Calculated properties

crystal, space group, theory, remark, result, measured
BaRu₂Si₂, #139, r²SCAN, -, resistivity–mean free path product along the worst axis 37.6 ×10⁻¹⁶ Ω m², -
Sr₂Eu₂SnF₁₀, #139, r²SCAN, -, abs(m_spin) on Eu (SOC) 6.70 Bohr magnetons; net spin magnetisation including spin-orbit coupling 13.86 μB per formula unit, -
KSeH, #160, r²SCAN+rVV10, -, modulus of rigidity 6.6 GPa; Young's modulus of elasticity 17.4 GPa; Poisson coefficient 0.31; crystal density 2.65 g/cm³; bulk modulus under hydrostatic loading 15.2 GPa; universal anisotropic index 5.8, -
BaNi₃, #166, r²SCAN, -, smallest nickel–nickel separation d_min 2.37 Å; first-neighbor distance r(Ba–Ni) 2.88 Å, -
Fr₄AuCl₃, #65, r²SCAN+rVV10, -, density of states effective mass for electrons 0.99 m₀; Nc at room temperature 2.5e+19 cm⁻³; energy separation to the next conduction band 0.59 eV; hole effective mass 3.0 m₀; density-of-states mass md* for holes 3.7 m₀; Nv at room temperature 1.8e+20 cm⁻³, -
NaLa2InSe4, P2/m, r²SCAN+rVV10, -, cell volume per atom 30.0 Å³ per atom, -
SrAuGa₂Al, #44, r²SCAN, -, principal EFG component Vzz at the Sr site 3.92 ×10²¹ V/m²; asymmetry parameter of the electric field gradient at Sr 0.05; size of the Sr NMR quadrupolar coupling CQ 28.9 MHz; highest NQR transition frequency for Sr 4.82 MHz; principal EFG component Vzz at the Al site -1.81 ×10²¹ V/m²; asymmetry parameter of the electric field gradient at Al 0.49, -
Au₅Zn₂Ga₂, #12, r²SCAN, -, resistivity–mean free path product along the worst axis 15.3 ×10⁻¹⁶ Ω m², -
TlNiMnSe₃, #11, r²SCAN, -, first-neighbor distance r(Ni–Se) 2.35 Å; first-neighbor distance r(Mn–Se) 2.53 Å; first-neighbor distance r(Tl–Se) 3.21 Å, -
Rb2BaPa2O7, I4/mmm, r²SCAN, -, cell volume per atom 18.7 Å³ per atom, -
Hf₂NbBi, #123, r²SCAN, -, ε′(633 nm) 6.3; ε″(633 nm) 23, -
K₂NiRh₃F₁₂, #166, r²SCAN+U, -, PDOS(EF) of nickel 3d orbitals per eV per atom of Ni 0.011; PDOS(EF) of rhodium 4d orbitals per eV per atom of Rh 1.10; PDOS(EF) of fluorine 2p orbitals per eV per atom of F 0.080, -
RhPd2PtGa2, Pmc21, r²SCAN, -, average interband ε₂ between 800 and 2500 nm 48, -
Ni₂As, #36, r²SCAN, -, avg. Bader charge (Ni) 0.12 e; avg. Bader charge (As) -0.24 e, -
Fe₃Pt, #47, r²SCAN, -, m(Pt) 0.47 Bohr magnetons, "Fe3Pt (ordered fcc, Pm-3m): ordered moment 0.5 μB (for Pt)"
Rb₃Ho₂BiS₆, #12, r²SCAN+rVV10 shifted to the HSE06 gap, 4f levels left out, direct-transition absorption onset at α = 1 × 10⁴ cm⁻¹ 3.88 eV; calculated optical absorption onset relative to Eg 0.37 eV; direct-transition absorption onset at α = 10 × 10⁴ cm⁻¹ 4.01 eV; direct optical absorption coefficient α at λ = 589 nm 0.00 per μm; η_max of an ideal 0.5 μm thick solar cell (direct transitions only) 0.1 %, -
Ba₃Cu₂, #164, r²SCAN, "metallic, and in good metals electrons carry most of the heat", Pugh's ratio B/G 1.94; vl 2.56 km/s; sound velocity vT (shear mode) 1.42 km/s; vm 1.58 km/s; θD 142 K; lower limit of lattice thermal conductivity 0.27 W/mK, -
Y2Cu4ZnSi3, P-4m2, r²SCAN, -, bulk modulus K 120 GPa, -
Sr2PtGa3, P-6m2, r²SCAN, -, DOS at the Fermi level 0.59 per eV per atom, -
NaNb₁₀O₁₈, #14, HSE06, -, calculated minimum direct band gap 1.01 eV, -
La₇Y₂, #189, r²SCAN, -, first-neighbor distance r(La–Y) 3.57 Å; smallest lanthanum–lanthanum separation d_min 3.62 Å, -
SrInGa, #44, r²SCAN, -, reflectance at 450 nm 63 %; reflectance at 550 nm 62 %; reflectance at 633 nm 56 %; reflectance at 650 nm 56 %, -
LaPd2Al2, I4/mmm, r²SCAN, -, resistivity–mean free path product along the worst axis 12.0 ×10⁻¹⁶ Ω m², -
Ca₂Ni₄Ga₃Sn, #115, r²SCAN, -, spectral width of the hyperbolic regime 0.00 eV; average interband ε₂ between 800 and 2500 nm 40, -